| Crystal | Space group | Functional | Theoretical band gap [eV] |
|---|---|---|---|
| orthorhombic BiGa<sub>2</sub>RuO<sub>8</sub> | Cmmm | HSE06 | 1.44 |
| LaMnSe3 | P21/c | HSE06 | 0.41 |
| tetragonal CeFeSi | P4/nmm | r2SCAN | 0.00 |
| BaNi3Au2 | P6/mmm | HSE06 | 0.00 |
| Pt2NiAl | Fm-3m | r2SCAN | 0.00 |
| tetragonal ordered BaBr<sub>1.5</sub>Cl<sub>0.5</sub> | P-4m2 | HSE06 | 5.89 |
| trigonal Ti<sub>3</sub>SeBr<sub>7</sub> | P3 | HSE06 | 2.27 |
| orthorhombic La<sub>2</sub>SnSe | Cmcm | HSE06 | 0.00 |